First-principles data

ZnGa3Al12 in #123, Ge_Al center (site 3 of 5), substituted fraction x = 1/24 by r²SCAN+SOC → density of states within about 0.4 eV of the Fermi level 0.340 states/eV per atom